crystal, space group, case, theory, remark, result
Hf-Fe-Ni compound Hf6Fe5Ni, "Immm, No. 71", -, DFT-HSE06, -, calculated E_gap 0.0 eV
Co-Ni-Cu compound CoNi2Cu, "I-4m2, No. 119", -, DFT-PBEsol, -, lattice parameter a 3.464 Å; length of lattice vector c 7.076 Å
Y-Pd-Ag compound Y3Pd3Ag2, "P6_3/mcm, No. 193", "neutral Ag vacancy defect, supercell of 32 atoms", DFT-PBEsol, -, electronic density of states near the Fermi level (within about 0.4 eV) 0.613 states/eV per atom
Sn4GeTe5(11-20) surface, "R-3m, No. 166", 8.8 Å slab, DFT-PBEsol, -, surface energy 0.3 J/m2
lanthanum platinum nickel silicide La2Pt3NiSi4, "C222, No. 21", "Ge replacing Si (site 2 of 3), site fraction 1/12", rev-vdW-DF2, doubtful: it includes the strain energy of another functional's geometry, energy of substitution 0.5 eV
barium platinum arsenide BaPt2As, "Fddd, No. 70", -, DFT-HSE06, -, average volume per atom 28 Å³/atom
Fr4K2I3Cl3, "P-3m1, No. 164", -, DFT-HSE06, -, calculated E_gap 4.5 eV
silver hexafluorotitanate (Ag2TiF6), "P-31m, No. 162", "Mn replacing Ag, site fraction 1/6", RS-DDH, -, calculated largest energy gap near the Fermi level 3.439 eV; calculated E_gap (HOMO-LUMO) 0.604 eV; total magnetic moment per cell 4 μ_B; maximum site-projected spin moment 4.661 μ_B
sodium gallium germanide Na5GaGe2, "P2_1/m, No. 11", -, DFT-r2SCAN, -, lattice parameter a 5.585 Å; lattice parameter b 9.228 Å; length of lattice vector c 8.240 Å; calculated density 2.605 g/cm3; mean distance to the closest neighbouring atom 2.785 Å; conventional-cell β 98.00 deg
Pb5STe4, Immm, -, GFN1-xTB (tight binding), -, Voigt–Reuss–Hill shear modulus 46.67 GPa; modulus of elasticity (Hill average) 120.7 GPa; highest Γ-point phonon frequency of the simulation cell 249.4 cm^-1; polycrystalline Poisson's ratio ν (Hill average) 0.293; longitudinal sound velocity v_l (polycrystalline) 4.170 km/s; polycrystalline transverse sound velocity 2.257 km/s
NpTe, Fm-3m, "(110) surface, 10.8 Å film", r²SCAN+SOC, -, magnetic moment 2.2 μB per atom
zirconium titanium telluride ZrTiTe4, "P2/m, No. 10", "Sb replacing Zr, site fraction 1/4", DFT-HSE06, doubtful: it includes the strain energy of another functional's geometry, energy of substitution 3.2 eV